Simulation summary

## Sr2Li2PAs (P-6m2)
PET-OMat-S (machine-learned potential) results
softest optical mode frequency at q = 0 (negative if unstable): 88.05 cm⁻¹

## SbP3O4F4 (P1)
rVV10 results
ΔEf: -1.95 eV per atom

## Ti2GeSi3 (C2)
DFT (r2SCAN) results
λ: 0.313
electron mean free path (EMFP) at 300 K: 11.23 nm

## Al5N2P2Sb (R3m), under uniaxial strain of +1.5% in the [11-20] direction
hybrid DFT (HSE06) results
remark: doubtful
N(E) within ~0.2 eV of EF: 0.137 states/eV per atom

## Ga3PAs2 (I-4m2), (001) plane strained biaxially by +2.4%, remaining dimensions unchanged
hybrid DFT (HSE06) results
calculated energy band gap: 1.32 eV

## Ga2AuLa3 (P4/mmm), (001) plane strained biaxially by -2.25%, remaining dimensions unchanged
hybrid DFT (HSE06) results
N(E) within ~0.2 eV of EF: 0.704 states/eV per atom
strain-induced change in total energy: 11.78 meV per atom
average of the two in-plane principal stresses (tension taken as positive): -3.110 GPa

## LiKS (P-6m2)
optPBE-vdW results
remark: doubtful
harmonic mean of the directional hole effective masses: 1.220 m_0

## Pd3Mn (R-3m)
rVV10 results
calculated energy band gap: 0.00 eV